Computed values

With PBEsol, we obtain for WPd2 (space group Immm) an aggregate shear-wave velocity VS of 2.849 km s⁻¹ and a Debye temperature derived from elastic moduli of 387.8 K.

Calculations on ordered In0.5Al1.5NP (space group Cm) with PBEsol yield an aggregate shear-wave velocity VS of 3.473 km s⁻¹ and a Debye temperature derived from elastic moduli of 461.4 K.

With PBEsol, we obtain for Sr3FeNb2O9 (space group P-3m1) an aggregate shear-wave velocity VS of 3.702 km s⁻¹ and a Debye temperature derived from elastic moduli of 527.9 K.

Calculations on ordered Na1.75Li0.25Te (space group P-43m) with PET-OMat-S (machine-learned potential) yield an aggregate shear-wave velocity VS of 1.845 km s⁻¹ and a Debye temperature derived from elastic moduli of 193.2 K.

With MACE-MPA-0+D3(BJ) (machine-learned potential), we obtain for CsLiSnBr4Cl2 (space group C2) an aggregate shear-wave velocity VS of 1.169 km s⁻¹ and a Debye temperature derived from elastic moduli of 118.7 K.

Calculations on ordered CuIn0.5Al0.5SSe (space group P1) with PBEsol yield an aggregate shear-wave velocity VS of 2.397 km s⁻¹ and a Debye temperature derived from elastic moduli of 290.6 K.

With PBEsol, we obtain for ordered Mg0.5Cd0.25Zn0.25Te (space group Amm2) an aggregate shear-wave velocity VS of 1.729 km s⁻¹ and a Debye temperature derived from elastic moduli of 181.8 K.

With PBEsol, we obtain for MnReAl10 (space group Imm2) an aggregate shear-wave velocity VS of 3.790 km s⁻¹ and a Debye temperature derived from elastic moduli of 515.3 K.

With MACE-MPA-0 (machine-learned potential), we obtain for Ca2Al3InO8 (space group Pm) an aggregate shear-wave velocity VS of 3.973 km s⁻¹ and a Debye temperature derived from elastic moduli of 582.4 K.

With SevenNet-0 (machine-learned potential), we obtain for KAuSeS (space group Pmc21) an aggregate shear-wave velocity VS of 1.074 km s⁻¹ and a Debye temperature derived from elastic moduli of 118.7 K.

Calculations on Si3Ge3N8 (space group R-3m) with PBEsol yield an aggregate shear-wave velocity VS of 6.230 km s⁻¹ and a Debye temperature derived from elastic moduli of 979.6 K.

Calculations on InGaAlBSb4 (space group I-4) with PBEsol yield an aggregate shear-wave velocity VS of 2.459 km s⁻¹ and a Debye temperature derived from elastic moduli of 271.6 K.

Calculations on ordered SrMo0.5W0.5O4 (space group I-4) with PET-OMat-S (machine-learned potential) yield an aggregate shear-wave velocity VS of 2.338 km s⁻¹ and a Debye temperature derived from elastic moduli of 313.6 K.

Calculations on Cu8SnSi (space group P4/m) with MACE-MPA-0 (machine-learned potential) yield an aggregate shear-wave velocity VS of 2.140 km s⁻¹ and a Debye temperature derived from elastic moduli of 305.7 K.

With PBEsol, we obtain for Al4NP2As (space group Cm) an aggregate shear-wave velocity VS of 4.081 km s⁻¹ and a Debye temperature derived from elastic moduli of 517.5 K.

With PBEsol, we obtain for Sr2Li2HfSe5 (space group C2/m) an aggregate shear-wave velocity VS of 2.105 km s⁻¹ and a Debye temperature derived from elastic moduli of 243.0 K.

With PBEsol, we obtain for Cd2Sn2As2BiSb (space group C2) an aggregate shear-wave velocity VS of 1.697 km s⁻¹ and a Debye temperature derived from elastic moduli of 179.0 K.

Calculations on SnPb3Ge8 (space group Cm) with MACE-MPA-0 (machine-learned potential) yield an aggregate shear-wave velocity VS of 1.595 km s⁻¹ and a Debye temperature derived from elastic moduli of 174.9 K.

Calculations on In2Al5As4P3 (space group R3m) with PBEsol yield an aggregate shear-wave velocity VS of 3.114 km s⁻¹ and a Debye temperature derived from elastic moduli of 362.2 K.

Calculations on Lu2BiSbO6 (space group R3) with MACE-MPA-0 (machine-learned potential) yield an aggregate shear-wave velocity VS of 2.043 km s⁻¹ and a Debye temperature derived from elastic moduli of 263.2 K.

With PBEsol, we obtain for Ca2In4S7O (space group R3m) an aggregate shear-wave velocity VS of 1.622 km s⁻¹ and a Debye temperature derived from elastic moduli of 193.8 K.

Calculations on ordered Ga0.75Al0.25P0.5As0.5 (space group Cmm2) with r²SCAN yield an aggregate shear-wave velocity VS of 3.472 km s⁻¹ and a Debye temperature derived from elastic moduli of 411.9 K.

Calculations on GdIr2Ga2 (space group I4/mmm) with HSE06 yield an aggregate shear-wave velocity VS of 2.269 km s⁻¹ and a Debye temperature derived from elastic moduli of 288.4 K.

Calculations on ordered Mg0.5Cd0.25Zn0.25S (space group P-42m) with PET-OMat-S+D3(BJ) (machine-learned potential) yield an aggregate shear-wave velocity VS of 2.475 km s⁻¹ and a Debye temperature derived from elastic moduli of 294.8 K.